First-principles data

Br₂IZr (Amm2, #38), S dopant on a Br site (site 1 of 3), 1-in-16 replacement by r2SCAN+rVV10 => substitutional energy 0.02 eV
tantalum rhodium phosphide TaRhP (Pnma, #62), (001) slab, slab thickness = 10.7 Å by r2SCAN+D3(BJ)-ATM => average DOS within approximately ±0.2 eV of the Fermi level 0.748 states/eV per atom